Computed values

formula & system & method & remark & initial-state In 1s binding energy relative to the average for indium in the defect-free film [eV] & initial-state In 1s core-level shift (CLS) from the same atom's binding energy in the pristine structure [eV] \\
\hline
low-density amorphous structure of InGaZnO$_{4}$ at 4.75 grams per cubic centimetre & In atom (bonded to 5 O; to 4 O without the defect; 3.20 Å from the defect) at interstitial H (charge -1; as a hydroxyl; nearest metals Zn at 2.6 Å, In at 2.7 Å, Ga at 2.7 Å, Zn at 2.8 Å and Ga at 2.9 Å) & r²SCAN & not checked against measurements; a learned potential made the glass; metals trap two of the electrons, and in HSE06 such forms are almost never as stable as charge +1; includes a lasting rearrangement of the glass; without the cell's charged background, about 0.2 eV higher per unit of positive charge; with the core hole its sign may differ & -0.20 & -0.42 \\